## CdAs2 [Pna21]
DFT-HSE06 results
atomic volume: 27.5 Å^3/atom

## EuPt [No. 194]
DFT-PBEsol results
atomic volume: 24.6 Å^3/atom